ZnZr4N5 (space group P2/m)
functional: r2SCAN
formation energy: -1.55 eV/atom

Na2CdTiSe4 (space group Pc)
functional: r²SCAN+rVV10
formation energy: -1.12 eV/atom

MgSe (space group Cmcm)
functional: r²SCAN+rVV10
formation energy: -1.41 eV/atom
expt.: MgSe (phase not stated): formation enthalpy -272.9 kJ/mol

AlB2Mg2 (space group Cmmm)
functional: r2SCAN
formation energy: -0.01 eV/atom

CuLuO6Y2 (space group P2/c)
functional: r2SCAN
formation energy: -3.06 eV/atom

Th3Co3Sn4 (space group I-43d)
functional: r2SCAN
formation energy: -0.40 eV/atom

AlNbTi2 (space group I4/mmm)
functional: r2SCAN
formation energy: -0.23 eV/atom

Co7Si18 (space group C2/m)
functional: r2SCAN
formation energy: -0.25 eV/atom